With r2SCAN+rVV10, we obtain for In3N2Sb (Imm2) (remark: doubtful: it includes the strain energy of another functional's geometry) a formation energy per atom of 0.02 eV per atom.
Calculations on Ca<sub>2</sub>MgPdCu (Imm2, No. 44) with PET-OMat-S (machine-learned potential) yield an average volume per atom of 23.0 Å³/atom.
Calculations on ZnAl2CGe (P3m1) (at 4 GPa) with DFT-PBE (remark: doubtful) yield an average volume per atom of 15.6 Å³/atom.
With DFT-PBE, we obtain for Fe<sub>2</sub>CoPd (P4/mmm, No. 123) an average volume per atom of 12.8 Å³/atom.